Calculated properties

wurtzite InN in P63mc, Bi substituting for In by r²SCAN → Bader charge of the Bi atom in charge state +2 1.86 e
stibnite Sb2S3, Bi substituting for S, at the 4c position, 3 × Sb at ⟨d⟩ = 2.75 Å by r2SCAN+rVV10 → Bader charge of the Bi atom in charge state +7 1.23 e, Bader charge of the Bi atom in charge state +5 1.10 e, Bader charge of the Bi atom in charge state +3 0.88 e, Bader charge of the Bi atom in charge state +1 0.48 e, Bader charge of the Bi atom in charge state -1 -0.05 e
ferroelectric NbLiO3 in R3c, Bi substituting for Nb by r²SCAN → Bader charge of the Bi atom in charge state 0 2.66 e, Bader charge of the Bi atom in charge state -2 2.05 e
ZnTe in F-43m, Bi on Zn's site by r2SCAN+rVV10 → Bader charge of the Bi atom in charge state +1 0.75 e, Bader charge of the Bi atom in charge state 0 0.51 e, Bader charge of the Bi atom in charge state -1 0.34 e